Computed values

*CH$_3$NC → *CH$_2$NC + *H over Ru(0001) by rev-vdW-DF2 (remark: not checked against measurements) => ΔE$_{rxn}$ (species adsorbed separately) -0.01 eV
H atom elimination from InH$_3$(CO) upon gas-phase electron capture to leave the InH$_2$(CO)⁻ anion by ωB97M-V//ωB97X-D3(BJ) (remark: not checked against measurements) => thermochemical onset at 0 K 1.72 eV